{"compound": "WNb3O8", "space_group": "Pm-3m", "system": "+2.4% [111] uniaxial strain", "method": "DFT-r2SCAN", "remark": "without LO-TO splitting", "highest zone-center phonon frequency [cm⁻¹]": 555}
{"compound": "Mg2NaRbAs2", "space_group": "P4mm", "method": "PET-OMat-S (machine-learned potential)", "remark": "without LO-TO splitting", "highest zone-center phonon frequency [cm⁻¹]": 290}
{"compound": "AlNi2", "space_group": "I4/mmm", "system": "lattice parameters set to Pt2Al values", "method": "DFT-r2SCAN", "remark": "without LO-TO splitting", "highest zone-center phonon frequency [cm⁻¹]": 213}
{"compound": "inverse Heusler Mn2RuSn", "space_group": "F-43m", "system": "-1.5% biaxial strain in the (111) plane, other dimensions held", "method": "DFT-r2SCAN", "remark": "without LO-TO splitting", "highest zone-center phonon frequency [cm⁻¹]": 255}